Calculated properties

## ordered In₀.₅Al₀.₅P [P-4m2], interstitial Ta atom
r2SCAN with HSE06 band edges results
remark: a lower state may be missing; spin-orbit coupling matters here, and is left out; less sure for a partly filled d or f shell; an unsure finite-size correction
ε(4+/2+) − Ev: 0.34 eV
Ec − ε(4+/2+): 1.93 eV

## Ti₅Si₃ [P6₃/mcm], boron trapped by the silicon vacancy, B next to 9 Ti, including the vacancy's formation, B taken from B2H6 with release of H2, removed Si referred to the pure element
r2SCAN+rVV10 on rescaled r2SCAN geometries results
remark: not checked against measurements
dissolution energy neglecting zero-point vibrations: 1.28 eV
ΔE_sol (with r2SCAN ZPE correction): 0.91 eV